DFT results

When the reaction SiH2Cl2(g) → SiH2Cl* + Cl* (dissociative adsorption; the two halves go to facing atoms of two dimer rows) at whichever two nearby dimer atoms give the lowest path (bare Si and bare Si) on clean Si(001)-2×1, calculated in a cell of four dimers (1.18 nm² cell) is calculated with r2SCAN+rVV10 (remark: a state with two lone dangling bonds may have a lower, spin-polarized form; its electronic state is in doubt), the d(Si-Si) of the new bond, product is 2.35 Å and the length of the newly formed Cl-Si bond in the product is 2.08 Å.